Computed values

1. Mg14NiVO16 (P4/mmm): r2SCAN+U magnetic moment per atom 0.00 Bohr magnetons per atom
2. Ru2VGe (P4/mmm): r2SCAN meta-GGA magnetic moment per atom 0.00 Bohr magnetons per atom
3. Mn2CrO4 (C2/c): r2SCAN+U magnetic moment per atom 0.00 Bohr magnetons per atom [experiment: Mn2CrO4 (spinel): saturation moment per atom = 0.154 μB]
4. Rb3Cu2Cl7 (Ccce): r2SCAN+rVV10 magnetic moment per atom 0.00 Bohr magnetons per atom
5. Ti6VMn2 (C2/m): r2SCAN meta-GGA magnetic moment per atom 0.00 Bohr magnetons per atom
6. KPuCl5 (C2/c): r2SCAN+U magnetic moment per atom 0.57 Bohr magnetons per atom
7. C36H34N2NiO6 (P-1): r2SCAN+rVV10 magnetic moment per atom 0.03 Bohr magnetons per atom
8. Ti6O7 (P-1): r2SCAN+U magnetic moment per atom 0.00 Bohr magnetons per atom
9. Fe5Ga3Ge2 (Cmcm): r2SCAN meta-GGA magnetic moment per atom 0.00 Bohr magnetons per atom
10. RbAuPuS3 (Cmcm): r2SCAN+rVV10 magnetic moment per atom 0.00 Bohr magnetons per atom
11. YRu2GaC (Cmcm): r2SCAN meta-GGA magnetic moment per atom 0.07 Bohr magnetons per atom
12. Mn2CoIr9 (P4/mmm): r2SCAN meta-GGA magnetic moment per atom 0.00 Bohr magnetons per atom
13. lithium hexachloroiridate(IV) (Pnnm): r2SCAN meta-GGA magnetic moment per atom 0.11 Bohr magnetons per atom
14. La2InGe (P21/m): r2SCAN meta-GGA magnetic moment per atom 0.25 Bohr magnetons per atom
15. C12H32O22Yb2 (P-1): r2SCAN+rVV10 magnetic moment per atom 0.01 Bohr magnetons per atom
16. CePtAl4Ge2 (R-3m): r2SCAN meta-GGA magnetic moment per atom 0.00 Bohr magnetons per atom